orthorhombic black P; r2SCAN+rVV10; calculated density 2.61 g/cm³; energy relative to competing phases 0 meV/atom; cohesive energy 3.55 eV/atom; DOS at E_F 0.00 per eV per atom [lab value: density 2.67 g/cm³ (black, orthorhombic, single crystal), cohesive energy 3.43 eV per atom (black phosphorus)]
CsTlMnCl4 [P4/nmm]; r2SCAN+U+rVV10; calculated density 4.30 g/cm³; energy relative to competing phases 30 meV/atom
Ba3Zn2Sb4 [C2/m]; r2SCAN; calculated density 5.63 g/cm³; energy relative to competing phases 10 meV/atom; cohesive energy 3.07 eV/atom; DOS at E_F 0.10 per eV per atom
AgSnSe2 [R-3m]; r2SCAN+rVV10; calculated density 7.04 g/cm³; energy relative to competing phases -14 meV/atom; cohesive energy 3.37 eV/atom; DOS at E_F 0.23 per eV per atom [lab value: AgSnSe2 (cubic, Fm-3m): density 6.97 g/cm³]